With LAK on r²SCAN geometries, we obtain for an O atom (bonded to 1 In, 1 Ga and 2 Zn; 3.32 Å from the defect) at an O vacancy holding one H (charge -1; as H on metal; the missing O was bonded to 1 In, 1 Ga and 1 Zn; nearest metals Ga at 1.8 Å, Zn at 2.1 Å, In at 2.6 Å, Zn at 2.7 Å and Zn at 3.3 Å) in amorphous InGaZnO4 (remark: such values missed their lab check; a learned potential made the glass; it may ionize in a larger cell; metals trap two of the electrons, and in HSE06 such forms are almost never as stable as charge +1; includes a lasting rearrangement of the glass; the sign means little, as η is near 1) a ¹⁷O quadrupolar coupling constant C_Q of -1.50 MHz. With LAK on r²SCAN geometries, we obtain for an O atom (bonded to 2 In and 1 Ga; 2.56 Å from the defect) at an O vacancy holding one H (charge +1; as H on metal; the missing O was bonded to 2 In and 2 Ga; nearest metals Ga at 2.0 Å, In at 2.1 Å, Ga at 2.3 Å, In at 2.7 Å and Ga at 3.3 Å) in In-Ga-O in the amorphous phase (In:Ga at. ratio 3:1) (remark: such values missed their lab check; a learned potential made the glass) a ¹⁷O quadrupolar coupling constant C_Q of 5.04 MHz. Calculations on an O atom (bonded to 2 In and 1 Zn; 3.30 Å from the defect) at an O vacancy (charge 0; the missing O was bonded to 1 In, 1 Ga and 2 Zn; nearest metals Ga at 1.7 Å, In at 1.8 Å, Zn at 1.9 Å, Zn at 2.8 Å and Zn at 2.9 Å) in amorphous In-Ga-Zn oxide (In:Ga:Zn = 5:1:6) with LAK on r²SCAN geometries (remark: such values missed their lab check; a learned potential made the glass) yield a ¹⁷O quadrupolar coupling constant C_Q of 3.67 MHz. With r2SCAN, we obtain for an O atom (bonded to 3 In and 1 Zn; 3.58 Å from the defect) at interstitial H (charge -1; as a hydroxyl; nearest metals In at 2.6 Å, In at 2.8 Å, Zn at 2.8 Å, In at 2.9 Å and Zn at 3.0 Å) in amorphous phase of In-Ga-Zn-O with 4:2:3 cation stoichiometry (remark: such values missed their lab check; a learned potential made the glass; it may ionize in a larger cell; metals trap two of the electrons, and in HSE06 such forms are almost never as stable as charge +1) a ¹⁷O quadrupolar coupling constant C_Q of 0.97 MHz and an asymmetry parameter η of the electric field gradient tensor of 0.69.